{"compound": "WSSe", "space_group": "R3m", "system": "sheet, 1 layer", "method": "MS2", "remark": "doubtful", "EA [eV]": 4.05}
{"compound": "rutile O2Sn", "space_group": "P4_2/mnm", "system": "neutral Sn vacancy defect (Vac_Sn), supercell size: 24 atoms", "method": "DFT-PBEsol", "total magnetic moment per cell [μ_B]": 3.987, "highest spin magnetic moment among all atomic sites [μ_B]": 0.607}
{"compound": "Ti2BC", "space_group": "P21/m", "system": "(100) surface, 8.7 Å film", "method": "DFT (r2SCAN)", "workfunction [eV]": 3.11}
{"compound": "BaHfO2", "space_group": "R3m", "method": "DFT-PBEsol", "remark": "doubtful", "electronic density of states near the Fermi level (within about 0.2 eV) [states/eV per atom]": 0.260}